{"compound": "junction between BaSnO₃ and KNbO₃ on Ba₀.₅Pb₀.₅SnO₃(001)", "method": "a dielectric-dependent hybrid + spin-orbit coupling", "valence band lineup (BaSnO₃ measured from KNbO₃) [eV]": -0.634, "theoretical energy gap of BaSnO₃ [eV]": 3.18, "theoretical energy gap of KNbO₃ [eV]": 2.69}
{"compound": "hexagonal Re(0001)/trigonal Pr₂O₂Se(0001) stack", "method": "r²SCAN+rVV10 with HSE06 band edges", "remark": "this method failed a lab check: a barrier's change between two metals on one substrate; 4f levels left out", "electron Schottky barrier [eV]": 1.17, "hole Schottky barrier [eV]": 1.84}
{"compound": "cubic CdS(110)/cubic Sc₄C₃(110)", "method": "r²SCAN+rVV10", "minimum interfacial distance [angstrom]": 2.28}
{"compound": "Pnma InSbS3(001) on F-43m InSb(111)A", "method": "r²SCAN+rVV10 with HSE06 band edges", "valence band lineup (InSbS₃ measured from InSb) [eV]": -2.00, "conduction band lineup (InSbS₃ measured from InSb) [eV]": 0.0596}
{"compound": "junction between AlAsSb (81.25% Sb) and AlSb on AlAs₀.₁₈₇₅Sb₀.₈₁₂₅(001)", "method": "HSE06 + spin-orbit coupling", "conduction band lineup (AlSb measured from AlAs₀.₁₈₇₅Sb₀.₈₁₂₅) [eV]": 0.0488, "valence band lineup (AlAs₀.₁₈₇₅Sb₀.₈₁₂₅ measured from AlSb) [eV]": -0.145, "theoretical energy gap of AlAs₀.₁₈₇₅Sb₀.₈₁₂₅ [eV]": 1.49, "theoretical energy gap of AlSb [eV]": 1.40}
{"compound": "Pnnm NiSb2(110) on I-42d CuGaTe2(110)", "method": "r²SCAN+rVV10", "minimum interfacial distance [angstrom]": 2.38, "interface dipole [eV]": 0.150}
{"compound": "CaI₂/CdPSe₃ vdW heterojunction", "method": "r²SCAN+rVV10 with HSE06 band edges", "conduction band lineup (CaI₂ measured from CdPSe₃) [eV]": 1.42}
{"compound": "junction between AlAsSb (43.75% Sb) and MgSTe (37.5% Te) on Hg₀.₅Cd₀.₅S(110)", "method": "HSE06 + spin-orbit coupling", "valence band lineup (AlAs₀.₅₆₂₅Sb₀.₄₃₇₅ measured from MgS₀.₆₂₅Te₀.₃₇₅) [eV]": 1.21, "theoretical energy gap of AlAs₀.₅₆₂₅Sb₀.₄₃₇₅ [eV]": 1.57, "theoretical energy gap of MgS₀.₆₂₅Te₀.₃₇₅ [eV]": 2.83}
{"compound": "cubic Cu₃TaS₄(110)/rhombohedral NaScO₂(0001) heterostructure", "method": "r²SCAN+rVV10 with HSE06 band edges", "valence band lineup (Cu₃TaS₄ measured from NaScO₂) [eV]": 1.14, "conduction band lineup (Cu₃TaS₄ measured from NaScO₂) [eV]": -1.80}
{"compound": "hexagonal Sr(10-10)/hexagonal GaN(10-10)", "method": "r²SCAN+rVV10", "remark": "this method failed a lab check: work of separation", "interfacial work of separation [J m-2]": 1.83}
{"compound": "Cmcm TaB(010) on Pmn21 Te2SO7(010)", "method": "r²SCAN+rVV10", "remark": "this method failed a lab check: work of separation", "interfacial work of separation [J m-2]": 1.40}
{"compound": "rhombohedral Ti₅Al₂C₃(0001)/fcc Cu(110), fit 4", "method": "r²SCAN+rVV10", "interfacial work of separation [J m-2]": 4.00, "minimum interfacial distance [angstrom]": 2.49, "contact potential Vc [eV]": 0.313}
{"compound": "tetragonal Sn(100)/cubic Ir(110), fit 3", "method": "r²SCAN+rVV10", "interfacial work of separation [J m-2]": 3.89, "minimum interfacial distance [angstrom]": 2.61, "contact potential Vc [eV]": -1.03}
{"compound": "aragonite-type LaBO₃(100)/hexagonal MoSe₂(0001), fit 2", "method": "r²SCAN+rVV10", "interfacial work of separation [J m-2]": 0.370, "minimum interfacial distance [angstrom]": 2.82, "interface dipole [eV]": -0.0114}
{"compound": "MgAl₂S₄/PtTeSe vdW heterojunction", "method": "r²SCAN+rVV10", "interface binding energy [meV Å⁻²]": 13.1, "vdW gap width [angstrom]": 3.49, "interface dipole [eV]": -0.175}
{"compound": "hexagonal Ru(0001)/rhombohedral Sb₂Te₂Se(0001)", "method": "r²SCAN+rVV10", "remark": "this method failed a lab check: work of separation", "interfacial work of separation [J m-2]": 1.69}
{"compound": "β-Al1.25In0.5Ga0.25O3/β-Al1.5In0.5O3 on β-Ga2O3(−201)", "method": "a dielectric-dependent hybrid + spin-orbit coupling", "remark": "this method failed a lab check: barrier for holes", "valence band lineup (β-Al₁.₂₅In₀.₅Ga₀.₂₅O₃ measured from β-Al₁.₅In₀.₅O₃) [eV]": 0.142}
{"compound": "BP(001) covered by ZrB₂", "method": "r²SCAN with HSE06 band edges", "remark": "this method failed a lab check: a barrier's change between two contacts on one III–V crystal; this method failed a lab check: a barrier's change between two nitrides or other such compounds on Si or Ge", "electron Schottky barrier [eV]": 1.03, "hole Schottky barrier [eV]": 0.918}
{"compound": "MnNi₂Te₃", "space_group": "P6₃/mmc", "method": "r2SCAN", "minimum matching area on Ge(001) within 2% lattice mismatch [Å²]": 113, "epitaxial strain on Ge(001) (best simple match) [%]": 7.7}
{"compound": "tetragonal AlInAs₂(100) [zincblende (110)]/rhombohedral BaGeF₆(11-20) heterostructure", "method": "r²SCAN+rVV10 with HSE06 band edges", "valence band lineup (AlInAs₂ measured from BaGeF₆) [eV]": 5.61, "conduction band lineup (AlInAs₂ measured from BaGeF₆) [eV]": -1.55}
{"compound": "GaP0.625Sb0.375/GaAs on GaP0.625Sb0.375(110)", "method": "HSE06 + spin-orbit coupling", "valence band lineup (GaP₀.₆₂₅Sb₀.₃₇₅ measured from GaAs) [eV]": 0.202, "theoretical energy gap of GaAs [eV]": 1.19}
{"compound": "cubic LaCd(110)/cubic CoAl(110)", "method": "r²SCAN+rVV10", "interfacial work of separation [J m-2]": 2.85, "minimum interfacial distance [angstrom]": 2.45, "contact potential Vc [eV]": -1.69}
{"compound": "monolayer PtSe2 on VS2", "method": "r²SCAN+rVV10 with HSE06 band edges", "remark": "this method failed a lab check: a barrier's change between two contacts, against spectra", "electron Schottky barrier [eV]": 1.21, "hole Schottky barrier [eV]": 0.533}
{"compound": "hexagonal YGa₂(0001)/ferroelectric orthorhombic HfO₂(100)", "method": "r²SCAN+rVV10", "remark": "this method failed a lab check: work of separation", "interfacial work of separation [J m-2]": 2.19}